Crystal & Symmetry & Functional & Mean plasma energy ħω_p [eV] \\
\hline
Ti3V2Ge3 & P6_3/mcm & r2SCAN, from the Fermi surface & 1.85 \\
U2Al & C2/m & r2SCAN, from the Fermi surface & 2.89 \\
Cu15Al4Sn & P4/m & r2SCAN, from the Fermi surface & 7.23 \\
Lu2ScNi9 & R3m & r2SCAN, from the Fermi surface & 2.93 \\
Fe3Co4Ga & P4/mmm & r2SCAN, from the Fermi surface & 5.66 \\
Ta5Mo3 & P4/mmm & r2SCAN, from the Fermi surface & 6.77 \\
Zr3Ti2Si3 & P63/mcm & r2SCAN, from the Fermi surface & 2.26 \\
Mn6Co5Ge & Imm2 & r2SCAN, from the Fermi surface & 2.39 \\